Computed values

PBEsol (partly with r2SCAN force constants) + T-matrix and Boltzmann transport gives H on N's site in beta-Si3N4 [P63/m] (2c (on the threefold axis) N site, charge +2, no free-carrier scattering, 1e20 defects/cm³, averaged over directions) (remark: the same calculation in r2SCAN missed its lab check on dopants that give free carriers; the defect's scattering is probably a little low; this method makes the pure crystal's conductivity far too high; rough, as a distortion around the defect is nearly unstable) a lattice thermal conductivity at 300 K (free paths limited by boundaries to 20 nm) of 17.2 W/(m K), a lattice thermal conductivity at 300 K (free paths limited by boundaries to 100 nm) of 32.7 W/(m K) and a lattice thermal conductivity at 300 K (free paths limited by boundaries to 1000 nm) of 54.6 W/(m K).
HSE06 (partly with r2SCAN force constants) + T-matrix and Boltzmann transport predicts that Bi on C's site in 4H-SiC [P63mc] (4H polytype, hexagonal (h) C site, charge +1, no free-carrier scattering, 1e20 defects/cm³, averaged over directions) (remark: the same calculation in r2SCAN missed its lab check on dopants that give free carriers; from a small supercell, whose images affect the defect strongly) has a lattice thermal conductivity at 300 K (with only the defect's mass change) of 133 W/(m K).
PBEsol (partly with r2SCAN force constants) + T-matrix and Boltzmann transport predicts that a Fe_i center in rock-salt MgO (charge state +2, 4 unpaired electrons, free-carrier scattering neglected, defect concentration 1 × 10²⁰ cm⁻³) (remark: the same calculation in r2SCAN missed its lab check on dopants that give free carriers; the defect's scattering is probably a little low; leaves out scattering by the defect's spin or reorientation) has a lattice thermal conductivity at 300 K (free paths limited by boundaries to 20 nm) of 14.0 W/(m K), a lattice thermal conductivity at 300 K (free paths limited by boundaries to 100 nm) of 19.9 W/(m K) and a lattice thermal conductivity at 300 K (free paths limited by boundaries to 1000 nm) of 24.8 W/(m K).
r2SCAN + T-matrix and Boltzmann transport predicts that a La_C center in cubic diamond (C) (charge state +1, free-carrier scattering neglected) (remark: this method missed its lab check on dopants that give free carriers) has a lattice thermal conductivity at 300 K (1e17 defects/cm³) of 2300 W/(m K), a lattice thermal conductivity at 300 K (1e18 defects/cm³) of 2080 W/(m K), a lattice thermal conductivity at 300 K (1e19 defects/cm³) of 1260 W/(m K) and a lattice thermal conductivity at 300 K (1e20 defects/cm³) of 365 W/(m K).
PBEsol (partly with r2SCAN force constants) + T-matrix and Boltzmann transport predicts that a W_Si center in Si-I (neutral defect with 2 unpaired electrons) (remark: the same calculation in r2SCAN missed its lab check; leaves out scattering by the defect's spin or reorientation; from a small supercell, whose images affect the defect strongly) has a lattice thermal conductivity at 300 K (1e17 defects/cm³) of 129 W/(m K), a lattice thermal conductivity at 300 K (1e18 defects/cm³) of 120 W/(m K), a lattice thermal conductivity at 300 K (1e19 defects/cm³) of 93.1 W/(m K) and a lattice thermal conductivity at 300 K (1e20 defects/cm³) of 45.7 W/(m K).
HSE06 (partly with r2SCAN force constants) + T-matrix and Boltzmann transport predicts that a Sb_Zn center in B4 ZnO (charge state +3, free-carrier scattering neglected, directionally averaged) (remark: the same calculation in r2SCAN missed its lab check on dopants that give free carriers; the defect's scattering is probably a little low; the change in the bonds probably reaches beyond the atoms calculated) has a lattice thermal conductivity at 300 K (1e17 defects/cm³) of 54.0 W/(m K), a lattice thermal conductivity at 300 K (1e18 defects/cm³) of 53.1 W/(m K), a lattice thermal conductivity at 300 K (1e19 defects/cm³) of 46.6 W/(m K), a lattice thermal conductivity at 300 K (1e20 defects/cm³) of 27.7 W/(m K) and a lattice thermal conductivity at 300 K (1e21 defects/cm³) of 10.7 W/(m K).
HSE06 (partly with r2SCAN force constants) + T-matrix and Boltzmann transport gives a Ni_i center in wurtzite AlN [P63mc] (isotropic average, defect density 1e20 cm-3, +2 charge state, 2 unpaired spins, electron-phonon scattering not included) (remark: the same calculation in r2SCAN missed its lab check on dopants that give free carriers; the defect's scattering is probably a little low; leaves out scattering by the defect's spin or reorientation) a lattice thermal conductivity at 300 K (with only the defect's force-constant change, as if it had no mass) of 217 W/(m K).
r2SCAN + T-matrix and Boltzmann transport gives Br on N's site in wurtzite GaN [P63mc] (charge +2, no free-carrier scattering, 1e20 defects/cm³, averaged over directions) (remark: this method missed its lab check on dopants that give free carriers; the defect's scattering is probably a little low) a lattice thermal conductivity at 300 K (free paths limited by boundaries to 20 nm) of 14.6 W/(m K), a lattice thermal conductivity at 300 K (free paths limited by boundaries to 100 nm) of 28.7 W/(m K) and a lattice thermal conductivity at 300 K (free paths limited by boundaries to 1000 nm) of 51.1 W/(m K).
r2SCAN + T-matrix and Boltzmann transport predicts that a Cu_Al center in alpha-Al2O3 [R-3c] (q = -2, Cu displaced from the lattice site, without electron-phonon scattering, isotropic average) (remark: this method missed its lab check on dopants that give free carriers; the defect's scattering is probably a little low; may not be converged in the phonon mesh) has a lattice thermal conductivity at 300 K (1e17 defects/cm³) of 39.5 W/(m K), a lattice thermal conductivity at 300 K (1e18 defects/cm³) of 39.3 W/(m K), a lattice thermal conductivity at 300 K (1e19 defects/cm³) of 37.5 W/(m K), a lattice thermal conductivity at 300 K (1e20 defects/cm³) of 28.4 W/(m K) and a lattice thermal conductivity at 300 K (1e21 defects/cm³) of 13.6 W/(m K).
r2SCAN + T-matrix and Boltzmann transport predicts that a C_Sb center in AlSb (aluminum antimonide) [F-43m] (q = -1, defect density 1×10²⁰ cm⁻³, without phonon-carrier scattering) (remark: this method missed its lab check on dopants that give free carriers; the defect's scattering is probably a little low) has a lattice thermal conductivity at 300 K (free paths limited by boundaries to 20 nm) of 3.78 W/(m K), a lattice thermal conductivity at 300 K (free paths limited by boundaries to 100 nm) of 7.45 W/(m K) and a lattice thermal conductivity at 300 K (free paths limited by boundaries to 1000 nm) of 14.6 W/(m K).
HSE06 (partly with r2SCAN force constants) + T-matrix and Boltzmann transport predicts that a Sb_In center in zinc-blende InP [F-43m] (1 × 10²⁰ cm⁻³ defects in the +1 charge state, 1 unpaired electron each, excluding scattering by free carriers) (remark: the same calculation in r2SCAN missed its lab check on dopants that give free carriers; leaves out scattering by the defect's spin or reorientation; from a small supercell, whose images affect the defect strongly) has a lattice thermal conductivity at 300 K (with only the defect's mass change) of 70.6 W/(m K).
r2SCAN + T-matrix and Boltzmann transport predicts that a P_Sn center in rutile SnO2 (charge state +1, free-carrier scattering neglected, directionally averaged) (remark: this method missed its lab check on dopants that give free carriers; the defect's scattering is probably a little low) has a lattice thermal conductivity at 300 K (1e17 defects/cm³) of 47.1 W/(m K), a lattice thermal conductivity at 300 K (1e18 defects/cm³) of 47.0 W/(m K), a lattice thermal conductivity at 300 K (1e19 defects/cm³) of 45.4 W/(m K), a lattice thermal conductivity at 300 K (1e20 defects/cm³) of 36.0 W/(m K) and a lattice thermal conductivity at 300 K (1e21 defects/cm³) of 17.9 W/(m K).
HSE06 (partly with r2SCAN force constants) + T-matrix and Boltzmann transport gives Se on As's site in zinc-blende GaAs [F-43m] (charge +1, no free-carrier scattering, 1e20 defects/cm³) (remark: the same calculation in r2SCAN missed its lab check on dopants that give free carriers; the defect's scattering is probably a little low) a lattice thermal conductivity at 300 K (free paths limited by boundaries to 20 nm) of 6.86 W/(m K), a lattice thermal conductivity at 300 K (free paths limited by boundaries to 100 nm) of 15.5 W/(m K) and a lattice thermal conductivity at 300 K (free paths limited by boundaries to 1000 nm) of 29.4 W/(m K).
PBEsol (partly with r2SCAN force constants) + T-matrix and Boltzmann transport predicts that F on O's site in α-Ga2O3 [R-3c] (charge +1, no free-carrier scattering, 1e20 defects/cm³, averaged over directions) (remark: the same calculation in r2SCAN missed its lab check on dopants that give free carriers) has a lattice thermal conductivity at 300 K (with only the defect's mass change) of 15.2 W/(m K).
HSE06 (partly with r2SCAN force constants) + T-matrix and Boltzmann transport predicts that a Si_i center in BN [F-43m] (charge state 0, 1×10²⁰ defects per cm³) (remark: the same calculation in r2SCAN missed its lab check; from a small supercell, whose images affect the defect strongly) has a lattice thermal conductivity at 300 K (with only the defect's force-constant change, as if it had no mass) of 273 W/(m K).
HSE06 (partly with r2SCAN force constants) + T-matrix and Boltzmann transport predicts that Nb on In's site in bixbyite In2O3 [Ia-3] (C2-symmetric In site, charge +2, no free-carrier scattering, 1e20 defects/cm³) (remark: the same calculation in r2SCAN missed its lab check on dopants that give free carriers; the defect's scattering is probably a little low) has a lattice thermal conductivity at 300 K (with only the defect's force-constant change) of 11.7 W/(m K).